Simulation summary

HSEsol predicts that a pair made of a Ca dopant on a La site and H at an interstitial site (Ca_La–H_i) in rhombohedral lanthanum aluminate [R-3c] (in its lowest form at each charge) (remark: rough, as the host's stress is far from linear; the supercell may bias an open shell's anisotropy; not checked against measurements) has a formation energy shift per percent of tensile biaxial (001) strain, q = +1, at E_F = E_V of -58 meV/%, a minimum ∂E_form/∂ε over orientations, uniaxial tension along [100] with lateral relaxation, charge state +1, Fermi level at E_v of -57 meV/% and a maximum strain derivative of the defect formation energy over orientations, uniaxial tension along [100], charge state +1, Fermi level at the VBM of 23 meV/%. r2SCAN on HSE06 geometries predicts that a Se dopant on an O site (SeO) in α-alumina (charge +1, spin 1/2, about C2 symmetry, nucleus: Al with 5 O at 1.76 to 2.12 Å and 1 Se at 2.33 Å, 2.33 Å from the atom with the most spin, mean of 2 alike) (remark: this charge is never the stable one) has a ²⁷Al C_Q of -8.98 MHz and a ∫(ρ↑ − ρ↓) dV over the atom's Voronoi cell of 0.022 electrons. r2SCAN+rVV10 gives a 3-atom Pt cluster on the β-Si3N4(10-10) surface terminated by 4.5 NH2 and 4.5 NH per nm² (lowest flat-lying form) (remark: may include a change of the surface itself) a shortest Pt-Pt internuclear distance in the cluster of 2.46 angstrom, a nearest-neighbor distance to a surface N atom of 2.10 angstrom, a Bader charge transfer from the cluster to the support (positive when the cluster loses electrons) of -0.56 e, a μ_spin(cluster), Hirshfeld of 0.0 μ_B and an adhesion energy relative to the free cluster frozen in its supported geometry (positive = bound) of 4.52 eV. harmonic transition-state theory on RPBE//rev-vdW-DF2 gives the reaction CH3CH(CH3)NCCH3* → CH3C(CH3)NCCH3* + H* on Al-terminated Ni2Al3(10-11) a 200 °C forward rate constant, log10(k/s⁻¹) of 2.6, a 300 °C forward rate constant, log10(k/s⁻¹) of 4.5, a 400 °C forward rate constant, log10(k/s⁻¹) of 5.8 and a common logarithm of the rate constant of the back reaction in s⁻¹ per site, at 300 °C and unit coverages of 4.5. rev-vdW-DF2 gives the reaction NiCl2* + Al* → AlCl* + NiCl* on Al-terminated NiAl(100) (remark: the saddle is only one stage's, and another may be higher; DFT didn't follow the whole path) a Ni-Cl bond length in the transition state (breaking bond) of 2.32 angstrom, a Cl···Al distance in the TS geometry (bond making) of 3.01 angstrom, a rigid-slab imaginary frequency at the first-order saddle point, given as a positive number of 46 1/cm, a net QTAIM charge on the adsorbate in the transition state of -2.30 e and a zero-point energy correction to the forward activation energy of -0.02 eV. PBEsol ΔSCF on HSE06 geometries gives an O atom (bonded to 3 Al at 1.82 to 1.87 Å; 2.0 Å from the defect's centre; 1.3 Å into the amorphous Al2O3 from the interface) at an O vacancy (charge +2; 0.6 Å into the amorphous In3GaZn2O8 from the interface) in a stack of amorphous Al2O3 on an amorphous In3GaZn2O8 substrate (remark: atoms' shifts narrowly missed their lab check; one small model of the interface; includes a wider rearrangement of the stack; atoms move off their sites) an O 1s chemical shift from the average binding energy in the bulk-like region of the amorphous Al2O3 in the absence of the defect of 1.12 eV, an initial-state contribution to the O 1s core-level shift relative to the mean line position inside defect-free amorphous Al2O3 of 1.32 eV and a core-hole screening part of the oxygen 1s XPS peak shift from the mean position inside the defect-free amorphous Al2O3 layer of -0.20 eV. HSE06 on r2SCAN geometries predicts that a Ga atom (bonded to 4 O; 3.91 Å from the defect) at an O vacancy holding one H (charge +1; as H on metal; the missing O was bonded to 2 Ga and 1 Zn; nearest metals Ga at 1.8 Å, Zn at 2.0 Å, Ga at 3.1 Å, Ga at 3.5 Å and Zn at 3.6 Å) in amorphous Ga-Zn oxide (Ga:Zn = 1:1) (remark: such values missed their lab check; a learned potential made the glass) has a C_Q(⁷¹Ga) of 25.2 MHz. RPBE//rev-vdW-DF2 predicts that CH2 on Si-terminated PtSi(011) (cell axes b < a < c) pre-covered with 15.8 Si/nm² (1.58 nm² cell) (remark: the same calculation in rev-vdW-DF2 missed its lab check on clean surfaces; an adsorbed state may be short-lived; the search may have missed a lower arrangement of the layer) has a change in adsorption energy relative to the clean surface (positive = weaker binding) of -0.56 eV. r²SCAN predicts that an O atom (bonded to 4 Zn; 3.41 Å from the defect) at an O vacancy with one H 2.1 Å away (charge -1; as H on metal; the missing O was bonded to 1 Ga and 2 Zn; the metals nearest to the vacant site are Ga at 1.5 Å, Zn at 1.6 Å, Zn at 1.9 Å, Ga at 3.3 Å and Zn at 3.4 Å) in a-InGaZnO (In:Ga:Zn = 1:1:4) (remark: such values missed their lab check; a learned potential made the glass; it may ionize in a larger cell; metals trap two of the electrons, and in HSE06 such forms are almost never as stable as charge +1) has a C_Q(¹⁷O) of 1.50 MHz and an electric field gradient asymmetry parameter of 0.79. HSE predicts that an Al dopant on a Pb site (AlPb) in antiferroelectric lead zirconate (on the 4h site with 8 O neighbours at a mean 2.73 Å, with the pure elements as reservoirs) (remark: not checked against measurements) has a formation energy (charge -1, Fermi level at VBM) of 2.00 eV. r2SCAN on HSE06 geometries predicts that Ga on Si's site next to interstitial K in α-quartz SiO2 [P3221] (charge +1, spin 1/2, about C1 symmetry) (remark: HSE06, which gave the structure, may spread the hole too far) has a total net spin on gallium atoms of -0.01 electrons, a total net spin on potassium atoms of 0.00 electrons, a total net spin on oxygen atoms of 1.02 electrons and a total net spin on silicon atoms of -0.01 electrons. r2SCAN on r2SCAN+rVV10 geometries predicts that a C atom (bonded to H, N and C; one of 2 alike) of intact adsorbed pyridine on hydroxylated w-ZnO(0001) with a bridging OH coverage of 5.6 nm⁻² (coverage 0.92 per nm²) (remark: the slab has an unscreened polarization field; a bond of the surface opens; less sure, as electrons probably drifted into a level that the hole pulls down) has a net Bader charge of the core-ionized carbon atom, core-hole charge included of -0.76 e and a change in adsorbate Bader electron population from the ground state to the core-hole state (overestimates electron transfer) of 0.39.